Crystal & Space group & Functional & Heat of formation [eV/atom] \\
\hline
Hf₂NS₂ & R3̄m & r²SCAN+rVV10 & -1.8 \\
HfFe4Si2 & P42/mnm & PBE & -0.5 \\
Ti4TaTc4 & I4mm & LDA & -0.5 \\
Sc₂O₂(SO₄) & C2/c & r²SCAN+rVV10 & -2.8 \\
PbBiO₂F & P4/nmm & optB86b-vdW & -1.5 \\
Ba₂CoO₄ & C2/m & r2SCAN & -2.3 \\
Na₃AsS₃ & R3c & r²SCAN+rVV10 & -1.0 \\
Li₇CuF₉ & Cm & r2SCAN & -2.9 \\
Cs₂CaOsH₆ & Fm3̄m & r2SCAN & -0.2 \\
monoclinic NaNiO₂ & - & r2SCAN & -1.4 \\
Co2As2O7 & P-31m & r²SCAN+U & -1.4 \\
ScFeGa₄Al & P4/mmm & r2SCAN & -0.4 \\